crystal, system, method, remark, contact hyperfine parameter for O-17 [MHz], principal ¹⁷O HFCC (smallest in magnitude) [MHz], ¹⁷O HFC tensor principal value of intermediate magnitude [MHz], principal ¹⁷O hyperfine coupling constant of largest magnitude [MHz]
a-InGaZnO4 cooled at a rate of 270 × 10¹² K/s, "O atom (neighbours Ga at 1.91 Å (which has 4 O), Ga at 1.91 Å (3 O), Zn at 2.06 Å (4 O), In at 2.39 Å (6 O); 3.64 Å from the defect) at an O vacancy holding one H (charge 0; as H on metal; the missing O was bonded to 1 In, 1 Ga and 2 Zn; nearest metals Ga at 1.8 Å, Zn at 2.1 Å, In at 2.4 Å, Zn at 2.6 Å and Ga at 2.6 Å)", r2SCAN meta-GGA, not checked against measurements; a learned potential made the glass; this form is never the stable one in HSE06, -30.4, -20.4, -20.5, -50.3